Computed values

At the transition-state theory on HSE06-D3(BJ)//r2SCAN+rVV10 level, the reaction C6H4N3* + H* → benzotriazole at a full inhibitor layer of benzotriazole (bound by benzotriazole + OH* → C6H4N3* + H2O; 2.1 per nm²) on amorphous SiO2 with 4.1 OH per nm² (1.45 nm² cell) (remark: r2SCAN+rVV10 missed its lab check on layers' densities and losses; one patch of a glass that a learned potential made; the slab has a lower form) shows an Ea for desorption of the gaseous product (Arrhenius, 250 °C) of 0.89 eV and a log10 k_des (k_des in s⁻¹) for the gaseous product at 250 °C of 8.6.